[r2SCAN meta-GGA] intermetallic Fe2Ir(010) (Cmcm, no. 63): workfunction = 5.0 eV
[the Wannier-Mott model (on r2SCAN's masses and permittivity)] rubidium samarium selenide RbSmSe4 (P4/nbm, no. 125): exciton binding energy Eb (Wannier–Mott model) = 0.101 eV, exciton radius in the hydrogenic Wannier-Mott model = 11.6 Å